Calculations on one impact of a neutral 50 eV Ar atom on Si(100)-(2×1), with one Br on each dimer atom (incident at 75° from the normal, on a line that passes 1.68 Å from Br 2.1 Å above the top and 0.29 Å from Br 2.1 Å above the top, slab at 0 K, depths below the host's highest atom, negative above it) with r2SCAN molecular dynamics (remark: one trajectory, not a mean) yield a projectile's kinetic energy 25.9 fs into the simulation of 49.22 eV, a projectile's kinetic energy 30.2 fs into the simulation of 48.11 eV, a projectile's kinetic energy 55.7 fs into the simulation of 48.17 eV, a projectile's kinetic energy 81.5 fs into the simulation of 44.87 eV, a projectile's kinetic energy 84.2 fs into the simulation of 44.03 eV and a projectile's kinetic energy 99.1 fs into the simulation of 47.23 eV.